Simulation summary

With PBEsol, we obtain for V substituting for Mg (4-fold site) in Mg3Nb6O11 (space group P-3m1) (1 in 6) (remark: doubtful: the moment doesn't fit the electron count, so bands are partly filled on this k-mesh) a total magnetization of the cell of 1.875 Bohr magnetons and a highest spin moment of any atom of 1.461 Bohr magnetons.